Calculated properties

According to optB88-vdW//rev-vdW-DF2, the detachment of the N,N'-dimethylacetamidinate ligand from Al(Me-amd)I* to form AlI* + Me-amd* on Al3Sc(111) with a mixed Al–Sc top layer (Me-amd: N,N'-dimethylacetamidinate) (remark: this method puts whole depositions too far uphill) has a reaction energy (each species adsorbed separately) of 0.20 eV.